Compound  System  Functional  Remark  Result
a shorted capacitor of tetragonal (P4mm) PbZr0.5Ti0.5O3 (001) between IrO2-ended SrIrO3(001) electrodes  17 cation planes thick, ending in PbO, ordered alloy, cubic perovskite SrIrO3 strained to fit the film, abrupt single-domain model, planes counted from the interface that the polarization points away from  r2SCAN+rVV10  not checked against measurements  average cation Bader charge in cation layer 1 1.43 e; average cation Bader charge in cation layer 2 2.46 e; average cation Bader charge in cation layer 3 1.40 e; average cation Bader charge in cation layer 4 2.46 e; average cation Bader charge in cation layer 5 1.40 e; average cation Bader charge in cation layer 6 2.46 e
bcc Mo(100) under a thin melt-quenched SiO2 layer deposited with about 4 extra O atoms per nm²  layer atom density 43 per nm², sample mean (N = 2), simulation cell area 159 Å²  r2SCAN meta-GGA  not checked against measurements; a learned potential made the layer; the bare face reconstructs in this cell  k∥-conserving fraction of electron reflection 0.46; probability of electron reflection into another band 0.42
0°-aligned WS2 bilayer undergoing interlayer slip from AbA-BcB to AbA-CaC stacking  in-plane lattice strained -2% along both axes, site letters run upward, cations lowercase and anions uppercase  r2SCAN+rVV10  not checked against measurements  E_DW (shear wall, FK model) 0.989 eV/nm; E_DW (tensile wall, FK model) 1.580 eV/nm; tensile domain wall thickness in the FK model 7.81 nm
decomposition of adsorbed Al(CH3CH(CH2)CH3)3I to adsorbed Al(CH3CH(CH2)CH3)3 and adsorbed I on γ-TiAl(110) with Al termination  -  rev-vdW-DF2  -  Al–I distance in the transition state, breaking bond 3.92 angstrom; transition-state imaginary-mode wavenumber with immobile slab atoms, sign dropped 27 cm^-1; transition-state net Bader charge of the adsorbate -0.84 e; ΔE_ZPE‡ for the forward reaction 0.00 eV
polar orthorhombic (Pca21) Hf0.5Zr0.5O2  (001) film at -3% biaxial strain, one quasi-random Hf16Zr16O64 cell  r2SCAN+rVV10  -  V per cation 32.17 Å3; average polar anion displacement relative to the fluorite structure 0.311 angstrom; average biaxial film stress σ_f (compressive negative) -15.9 GPa
clean (111) surface of copper in comparison with amorphous SiO2 bearing 4.1 OH per square nanometer  initial uptake of trichloro(cyclopentadienyl)hafnium after the inhibitor (dimethylamino)trimethylsilane (100 Pa; a full layer wherever it stays), precursor pressure at the surface 10 Pa  transition-state theory on r2SCAN+rVV10 (no better than guessing on published processes)  this method missed its lab check on sticking probabilities; first steps on ideal surfaces, not a film's selectivity; one patch of a glass that a learned potential made; the limits are for a further step that takes 1 s or no time; the slab has a lower form; this approach missed its lab check on selectivity; uptake on SiO2 may be too high  lower bound on the orders of magnitude by which uptake is faster on Cu(111) than on SiO2 at 150 °C 20.9; lower bound on the orders of magnitude by which uptake is faster on Cu(111) than on SiO2 at 250 °C 14.8; upper limit of log10 of the uptake rate on Cu(111) over that on SiO2 at 150 °C 23.8; upper limit of log10 of the uptake rate on Cu(111) over that on SiO2 at 250 °C 20.5
gaseous SeMe(SiH3)  -  PBE0-D3(BJ)  -  R(Se-C), central atom-ligand 1.958 angstrom; R(Se-Si), central atom-ligand 2.265 angstrom; intrinsic atomic orbital charge on the central Se -0.10 e; q_Bader(Se), central atom -0.55 e
cubic BN  vacancy-assisted diffusion of substitutional Si on B sites, path: the lowest for long-range travel, charge -2  GGA-PBEsol  not checked against measurements  minimum eigenvalue of ΔP_ij = P_ij(saddle) − ⟨P_ij(ground state)⟩, averaged over orientations, P being the elastic dipole tensor (positive for expansion) -4.9 eV; intermediate principal value of the saddle-point elastic dipole tensor relative to the orientation-averaged ground state (positive = expansive) -3.5 eV; largest eigenvalue of ΔP_ij = P_ij(saddle) − ⟨P_ij(ground state)⟩ averaged over orientations (positive for lattice expansion) 13.7 eV